Simulation summary

crystal; symmetry; case; theory; remark; result
O vacancy with added H near the amorphous Al2O3/amorphous InGaZnO4 interface; -; within non-crystalline Al2O3, 1.4 Å from interface no. 2; HISS; "one site in one model; a nearby site is lower; a lower state of another sort isn't counted; a lower structure may be missing; the passivant doesn't stay bonded at the defect; includes a wider rearrangement of the stack; its depth differs with its charge; not checked against measurements"; "binding energy of H relative to a free H atom (positive if bound), Fermi level at the VBM of amorphous InGaZnO4 5.62 eV; detachment energy of hydrogen as a free atom when the Fermi level lies at midgap of amorphous InGaZnO4 3.84 eV"
Al on W's site in a stack of monoclinic HfO2(010) between W(110) electrodes; -; interface 1, first electrode layer from the oxide, 2 oxygen and 8 tungsten neighbours, N = 9.4×10¹³ cm⁻²; LAK; "one site in one model; includes another atom's leaving its site; another form of the defect shifts it differently; includes a wider rearrangement of the stack; only its sign was checked against measurements"; shift of the metal/oxide barrier for electrons (positive toward higher effective work function) 0.11 eV
perovskite SrTiO3 with 1 Zr for Ti in 4 formula units; -; (001) film clamped to the lattice of SrVO3, space group P4, pseudocubic axes a ≤ b; r2SCAN+rVV10; "not checked against measurements; for one orientation of the dopants; omits the quantum motion that keeps real SrTiO3 non-polar; includes local shifts around the defects"; "avg. Ti polar shift ∥ a 0.000 Å; mean Ti polar displacement along the b axis 0.000 Å; c component of the average Ti polar displacement 0.129 Å"
TiSi; #62; -; PBEsol + defect scattering theory; "not checked against measurements; this defect holds the excess only above a site fraction of about 6e-11 at 400 °C; only the initial slope, as a whole at.% may add far less; it's magnetic in only some functionals"; Δρ0 per at.% excess Ti, Ti_Si antisite-compensated, dilute limit 155 μΩ·cm